Calculated properties

Co4 Pt1 V1 (P6/mmm)
functional: DFT (r2SCAN)
quadrupole coupling size (Co): 34.4 MHz
highest NQR line (Co): 7.37 MHz

O6 Ru2 Sr1 (P-31m)
functional: DFT (r2SCAN)
quadrupole coupling size (Ru): 55.4 MHz
highest NQR line (Ru): 16.6 MHz
field gradient Vzz (O): -4.11 ×10²¹ V/m²
field gradient's asymmetry (O): 0.93
quadrupole coupling size (O): 2.54 MHz
highest NQR line (O): 0.680 MHz

HgSbAs (R3m)
functional: r2SCAN+rVV10
quadrupole coupling size (As): 15.9 MHz
highest NQR line (As): 7.97 MHz

Ca1 Mg2 Zn10 (Fmmm)
functional: DFT (r2SCAN)
quadrupole coupling size (Mg): 2.92 MHz
highest NQR line (Mg): 0.800 MHz